{"formula": "CaCuBi", "sg": "P4/nmm", "xc": "hybrid DFT (HSE06)", "average DOS within approximately ±0.4 eV of the Fermi level [states/eV per atom]": 0.068}
{"formula": "Sr2Rh4Sn3Sb", "sg": "C222", "case": "Al_{Sn} defect (5-fold site), 1/9 substitution", "xc": "DFT-PBEsol", "average DOS within approximately ±0.4 eV of the Fermi level [states/eV per atom]": 0.536}
{"formula": "B8 aluminum phosphide", "xc": "AM05", "remark": "doubtful", "average DOS within approximately ±0.4 eV of the Fermi level [states/eV per atom]": 0.199}
{"formula": "Ti2NbSn", "sg": "P4_2/mmc", "case": "Hf_{Nb} defect, 1/8 substitution", "xc": "r²SCAN+SOC", "average DOS within approximately ±0.4 eV of the Fermi level [states/eV per atom]": 1.302}
{"formula": "InAuAs2", "sg": "C2/m", "case": "neutral V_{Au} defect, calculated in a cell of 36 atoms", "xc": "HISS", "average DOS within approximately ±0.4 eV of the Fermi level [states/eV per atom]": 0.220}
{"formula": "Ta3TiVC5", "sg": "R3m", "xc": "optB86b-vdW", "average DOS within approximately ±0.4 eV of the Fermi level [states/eV per atom]": 0.364}
{"formula": "ordered RhZn2Ge0.5Si0.5", "sg": "P-6m2", "xc": "DFT-PBEsol", "average DOS within approximately ±0.4 eV of the Fermi level [states/eV per atom]": 0.203}
{"formula": "Co2Zr3Si4", "sg": "C2/m", "case": "Hf substituting for Zr (8-fold site), 16.7% Hf", "xc": "DFT (r2SCAN)", "average DOS within approximately ±0.4 eV of the Fermi level [states/eV per atom]": 0.562}
{"formula": "ScRu2Ga2", "sg": "P4/mbm", "case": "neutral Sc-on-Ga antisite, 30-atom cell", "xc": "r²SCAN+SOC", "average DOS within approximately ±0.4 eV of the Fermi level [states/eV per atom]": 0.413}
{"formula": "Nb15In", "sg": "Pm-3m", "case": "neutral In_{Nb} defect (site 2 of 4), calculated in a cell of 32 atoms", "xc": "DFT (r2SCAN)", "average DOS within approximately ±0.4 eV of the Fermi level [states/eV per atom]": 0.982}
{"formula": "HfSbS4", "case": "F_{S} defect (next to 2 Hf and 1 Sb) in a sheet, 1/24 substitution", "xc": "DFT (r2SCAN)", "average DOS within approximately ±0.4 eV of the Fermi level [states/eV per atom]": 0.225}
{"formula": "Ti5As2S", "sg": "Pbam", "xc": "DFT (r2SCAN)", "average DOS within approximately ±0.4 eV of the Fermi level [states/eV per atom]": 0.687}
{"formula": "Fe5Co3B4", "sg": "Cm", "xc": "HISS", "average DOS within approximately ±0.4 eV of the Fermi level [states/eV per atom]": 0.262, "spin polarization near the Fermi level [%]": -14.17, "largest on-site spin moment [μ_B]": 3.204}
{"formula": "eta-Fe5Si3", "case": "Rh_{Si} defect, Rh doping level: 16.7%", "xc": "DFT (r2SCAN)", "average DOS within approximately ±0.4 eV of the Fermi level [states/eV per atom]": 0.634, "spin polarization near the Fermi level [%]": -50.24, "total magnetic moment per cell [μ_B]": 23.7, "largest on-site spin moment [μ_B]": 2.944}
{"formula": "HfMn4As2", "sg": "P4_2/mnm", "xc": "hybrid DFT (HSE06)", "average DOS within approximately ±0.4 eV of the Fermi level [states/eV per atom]": 0.439, "spin polarization near the Fermi level [%]": -26.43, "largest on-site spin moment [μ_B]": 3.298}
{"formula": "PtPS", "sg": "P213", "xc": "HSEsol+SOC", "average DOS within approximately ±0.4 eV of the Fermi level [states/eV per atom]": 0.412}